Calculated properties

Crystal  Theory  Remark  Result
amorphous Al47Si33Hf20 oxide  r2SCAN+rVV10  a learned potential made the glass; this method failed its lab check; its conductivities tend to be low  thermal conductivity at 600 K from Allen-Feldman theory 1.08 W m⁻¹ K⁻¹
amorphous Sb31As26Se32Te11  r2SCAN+rVV10  a learned potential made the glass; this method failed its lab check; its conductivities tend to be low  κ_AF(300 K) 0.154 W m⁻¹ K⁻¹; thermal diffusivity coefficient at 300 K 0.117 mm²/s